DFT results

Task: estimate the HISS result for an O vacancy with added N near the interface of amorphous HfO2 on amorphous InGa3Zn2O8 (5.8 Å into the amorphous HfO2 from interface 1) (remark: one site in one model; includes a wider rearrangement of the stack; the same calculation in HSE06 missed its lab check).
Answer: (+5/+4) charge transition level above the a-InGa₃Zn₂O₈ VBM 2.38 eV